Task: estimate the DFT-PBEsol result for rhombohedral MgPdO3 (space group R-3).
Answer: B0 170 GPa